{"formula": "the reaction CH2CHCCH* → CHCHCCH* + H* on Ru(10-11)", "xc": "RPBE//rev-vdW-DF2", "remark": "not checked against measurements", "ΔE_r (each adsorbed species calculated separately) [eV]": -0.36}
{"formula": "surface reaction HCOOH_ads → HCO_ads + OH_ads on Mo(110) with a F precoverage of 10.7 × 10¹⁴ atoms/cm²", "case": "in-plane cell area 1.12 nm²", "xc": "rev-vdW-DF2", "remark": "not checked against measurements; the layer rearranges into a higher form than its reference, and a lower one may exist; the layer has a lower arrangement that the search missed", "ΔE_r (each adsorbed species calculated separately) [eV]": -1.54}